Computed values

Ca₃Ge₂P₄ (P2₁/c, monoclinic) | DFT (r2SCAN) | highest infrared-active longitudinal optical mode frequency: 395 cm^-1